Computed values

| Compound | Space group | Method | Mean electron effective mass [electron masses] |
|---|---|---|---|
| monoclinic K3Nd2SmSe6 | C2/m | r2SCAN+rVV10 | 0.53 |
| Sr6Sc2Al4O15 | C2 | DFT (r2SCAN) | 0.56 |